We ran GGA-PBEsol on HfTe (space group P-6m2) and found that its average DOS within approximately ±0.4 eV of the Fermi level is 0.189 states/eV per atom.
When Nb substituting for W (site 1 of 2) in W3O8 (space group P2/c) (1 in 12) is calculated with vdW-DF-cx, the average DOS within approximately ±0.4 eV of the Fermi level is 0.402 states/eV per atom.
We ran HSE on silver at the palladium position in Al2PdPtZr2 (space group P-6m2) (substitution level 1/6) (remark: doubtful: the cells may differ in a second way, such as a distortion that only some of them made, so their differences needn't come from the stated change) and found that its average DOS within approximately ±0.4 eV of the Fermi level is 0.536 states/eV per atom.
We ran HSE on YAgS2 (space group P-421m) and found that its calculated largest spacing between adjacent energy levels near the Fermi level is 2.227 eV and its calculated energy gap between occupied and unoccupied states is 2.227 eV.
When Cu5Au2Pd4 (space group C2/m) is calculated with PET-OMat-S (machine-learned potential), the V/N is 14.3 Å3/atom.
When P substituting for C (site 2 of 2) in Zr8C3N2 (space group C2/m) (1 in 6) is calculated with HSE12s, the average DOS within approximately ±0.4 eV of the Fermi level is 0.377 states/eV per atom.
When MgCaSrP2 (space group Cmc21) is calculated with PET-OMAD-S (machine-learned potential), the V/N is 24.2 Å3/atom.
When cobalt at the platinum position in PtNb2Si2 (space group C2/m) (substitution level 1/6) is calculated with GGA-PBEsol, the average DOS within approximately ±0.4 eV of the Fermi level is 0.439 states/eV per atom.